An O atom (bonded to 2 In and 1 Ga; 2.60 Å from the defect) at interstitial H (charge -1; as H on metal; nearest metals In at 1.9 Å, In at 2.3 Å, Ga at 3.0 Å, Ga at 3.1 Å and In at 3.2 Å) in a-In-Ga-O (cation ratio In:Ga = 2:1) was studied in r2SCAN meta-GGA (remark: such values missed their lab check; a learned potential made the glass; usually not the lowest form at this charge), where its C_Q(¹⁷O) equals 4.04 MHz and its η (EFG) equals 0.29.

An O atom (neighbours Zn at 2.12 Å (which has 5 O), In at 2.13 Å (6 O), In at 2.14 Å (6 O), In at 2.26 Å (4 O); 3.0 Å from the defect) at an O vacancy holding one H (charge -1; as H on metal; the missing O was bonded to 4 In; nearest metals In at 2.0 Å, In at 2.4 Å, Zn at 2.6 Å, In at 2.8 Å and In at 2.8 Å) in amorphous In-Ga-Zn oxide (In:Ga:Zn = 10:1:1) was studied in HSE06 on r2SCAN geometries (remark: such values missed their lab check; a learned potential made the glass; it may ionize in a larger cell; metals trap two of the electrons, and in HSE06 such forms are almost never as stable as charge +1; includes a lasting rearrangement of the glass), where its C_Q(¹⁷O) equals 2.83 MHz and its η (EFG) equals 0.70.

An O atom (bonded to 2 In and 2 Ga at 1.83 to 2.36 Å) in a-In-Ga-O (cation ratio In:Ga = 1:5) (defect-free, quenched sample 3) was studied in r2SCAN with semicore states (remark: such values missed their lab check; a learned potential made the glass), where its C_Q(¹⁷O) equals -3.71 MHz.

An O atom (bonded to 1 In and 2 Ga; 3.11 Å from the defect) at an O vacancy holding one H (charge +1; as H on metal; the missing O was bonded to 3 Ga; nearest metals Ga at 1.6 Å, Ga at 2.8 Å, Ga at 2.9 Å, In at 3.1 Å and Ga at 3.5 Å) in amorphous In-Ga oxide (In:Ga = 1:2) was studied in r2SCAN meta-GGA (remark: such values missed their lab check; a learned potential made the glass), where its C_Q(¹⁷O) equals 6.26 MHz and its η (EFG) equals 0.20.